- Sn2GeS6 (P-31m, No. 162): G0W0@r2SCAN calculated G₀W₀ gap 2.33 eV
- In(SeO4)(OH) (P21/c), (100) surface: HSE06, as a correction to r2SCAN+rVV10 (remark: about 0.9 eV more on a face of like energy) HSE06-calculated ionization energy (IE) 9.62 eV, hybrid-functional (HSE06) electron affinity at the most stable facet 4.73 eV
- (3 0 2) Ta17SbN30 surface (Amm2, No. 38): r2SCAN surface energy γ 1.34 J m⁻²
- Si5P3H (R3m, No. 160): HSE06 calculated Eg (direct) 1.47 eV
- YAl3C3 (Pnma, No. 62): r2SCAN+rVV10 ΔEf -0.45 eV per atom
- LiSrAs (P63/mmc, No. 194): HSE06 calculated band gap 1.86 eV
- CuGaTe2 (Pna21, No. 33): r2SCAN+rVV10 ΔEf -0.31 eV per atom [measured: CuGaTe2 (I-42d): formation enthalpy = -168.2 kJ/mol]
- CuMo2SbO8 (C2/c): r2SCAN ρ_calc 5.73 g/cc, energy relative to competing phases 4 meV per atom, cohesive energy (E_coh) 5.13 eV per atom
- Ta3Nb2Te (P21/c, No. 14): r2SCAN ρ_calc 10.87 g/cc, energy relative to competing phases 81 meV per atom, cohesive energy (E_coh) 6.60 eV per atom, N(EF) 0.91 per eV per atom
- Ag2ZnSiTe4 (I-4, No. 82): r2SCAN ρ_calc 5.69 g/cc, energy relative to competing phases -7 meV per atom, cohesive energy (E_coh) 2.85 eV per atom
- TiRuTe (F-43m, No. 216): r2SCAN+rVV10 volume per atom 18.8 A^3/atom
- Co15Pt5Cu3Ge (P-3m1, No. 164): r2SCAN calculated band gap 0.00 eV
- Zr5C4 (R-3m, No. 166): r2SCAN (remark: the magnetic order is undecided) highest magnetic moment on any atom 0.06 μB, saturation magnetisation μ_0M_s 0.03 T, abs((N_↑ − N_↓)/(N_↑ + N_↓)) at EF 29 %
- (2 -1 1) Zn8Ga4TaSb3N16 surface (P1, No. 1): r2SCAN (remark: may be polar) surface energy γ 1.45 J m⁻²
- Li4Ho3ScTe8 (P3m1, No. 156): r2SCAN+rVV10 bulk elastic modulus 33 GPa
- (1 0 -1) Na2HfO3 surface (C2/m, No. 12): r2SCAN ionization energy 5.19 eV
- Sc7IrMo8O32 (P2, No. 3): r2SCAN+U volume per atom 11.4 A^3/atom
- Ti2WO7 (C2/m): r2SCAN volume per atom 12.7 A^3/atom
- (2 0 1) TlAgS surface (Pnma, No. 62): r2SCAN surface energy γ 0.29 J m⁻²
- AuGe7V16O48 (P1): r2SCAN+U calculated band gap 0.91 eV
- CuAu-ordered Ga2SbAs, hydrogen interstitial defect: r2SCAN+rVV10, against HSE06's band edges min(ET − EV, EC − ET) for the deepest defect level 0.17 eV, defect donor level below the conduction band edge 0.17 eV, acceptor ionization energy 0.49 eV, formation energy of H_i⁺ at the VBM 1.53 eV
- BaIrTe2 (P4/nmm, No. 129): PBEsol bulk elastic modulus 52 GPa
- BiTa3Nb15Sb10Te31 (P3m1): r2SCAN+rVV10 modulus of rigidity 71 GPa, tensile modulus 172 GPa
- CuNbMo2Se6 (P2/m): r2SCAN+rVV10 magnetic moment per atom 0.00 μ_B/atom